Computed values

- monoclinic CsNaZnS2 in C2/c, No. 15, (001) facet, slab thickness = 8.2 Å: LDA electron affinity 2.6 eV
- SrCuAs, film with its surfaces parallel to the (11-20) planes, film thickness ~8 Å, plane indexed on the ordered lattice: BLYP electron affinity 2.5 eV
- hexagonal SrHOBr in P6_3mc, No. 186, (11-20) facet, slab thickness = 8.3 Å: r²SCAN electron affinity 1.4 eV
- hexagonal CaAuP in P6_3/mmc, No. 194, (11-20) facet, slab thickness = 6.3 Å: r²SCAN electron affinity 4.0 eV